First-principles data

AlB2-type B2V by r2SCAN + Boltzmann transport (remark: this method missed its lab check) => phonon-limited electrical resistivity along a at 673 K 26.1 μΩ cm, electrical resistivity due to phonon scattering at 673 K, current along c 18.9 μΩ cm, directionally averaged electron-phonon resistivity at 673 K 23.2 μΩ cm